Simulation summary

HZO (Cmmm); HSE06; calculated Eg (direct) 5.339 eV; harmonic mean of the directional hole effective masses 1.845 mₑ
BaBi2HfO6 (R3); LDA; calculated Eg (direct) 3.043 eV